Calculations on the (11-20) surface of InAlSbAs in P3m1 (10.9 Å film) with r2SCAN+D3(BJ)-ATM yield a conduction band minimum below the vacuum level of 3.95 eV.

With DFT-PBE, we obtain for the CdMgTe2 (11-20) surface in P3m1 (7.0 Å film) a conduction band minimum below the vacuum level of 3.52 eV.

Calculations on a two-dimensional structure of InSbTe3 in R3m (1 layer) with PBE+D3(BJ) (remark: doubtful) yield a conduction band minimum below the vacuum level of 4.90 eV.

With HSE06@PBE, we obtain for the SnGeN2 (010) surface in Ima2 (7.7 Å film) a conduction band minimum below the vacuum level of 3.04 eV.

Calculations on a two-dimensional structure of BiSbTe3 in R3m (2 layers) with r2SCAN+D4 (remark: doubtful) yield a conduction band minimum below the vacuum level of 4.29 eV.

With DFT-PBE, we obtain for the (001) surface of HfTiO4 in P2/c (10.2 Å film) a conduction band minimum below the vacuum level of 3.95 eV.

Calculations on a two-dimensional structure of ScGe2SbSe5 in P3m1 (1 layer) with DFT (LDA) (remark: doubtful) yield a conduction band minimum below the vacuum level of 4.43 eV.

Calculations on the (100) surface of In2Ga3PAs4 in I-4m2 (4.1 Å film) with TPSS yield a conduction band minimum below the vacuum level of 3.74 eV.

Calculations on the SnPbS2 (11-20) surface in R-3m (4.2 Å film) with DFT-PBE yield a conduction band minimum below the vacuum level of 3.25 eV.

With DFT-PBE, we obtain for a two-dimensional structure of CrSnTe3 a conduction band minimum below the vacuum level of 4.59 eV.

With DFT-PBEsol, we obtain for a two-dimensional structure of gallium(II) sulfide (GaS) a conduction band minimum below the vacuum level of 3.99 eV.

With DFT-PBE, we obtain for the thortveitite-type yttrium pyrosilicate (110) surface (16.3 Å film) a conduction band minimum below the vacuum level of 2.07 eV.